Simulation summary

Compound; System; Method; Remark; Result
fcc Cu(111)/Si/fcc Cu(111) junction with 7.5 Si atoms per nm²; bottom to top, close-packed rows parallel, leads twinned; GGA-PBEsol; "the same calculation in r2SCAN missed its lab check; an idealized interface; the parted faces rebuild; a lower structure may exist"; work of separation W_sep at the weakest plane 2.70 J m-2
the Σ61 (954)[-111] symmetric tilt grain boundary in bcc W; -; GGA-PBEsol; not checked against measurements; W_sep (work of separation) 5.86 J m-2
the Σ57 (445)[1-10] symmetric tilt grain boundary in fcc Rh; -; GGA-PBEsol; not checked against measurements; W_sep (work of separation) 3.98 J m-2
the Σ15 (5-12)[11-2] symmetric tilt grain boundary in bcc Mo; -; RPBE; not checked against measurements; W_sep (work of separation) 3.89 J m-2
the Σ3 (771)/(113)[1-10] asymmetric tilt grain boundary in fcc Al; -; RPBE; not checked against measurements; W_sep (work of separation) 1.54 J m-2
the Σ3 (110)/(114)[1-10] asymmetric tilt grain boundary in bcc Ta; -; RPBE; "not checked against measurements; may depend on the cell's size"; W_sep (work of separation) 3.77 J m-2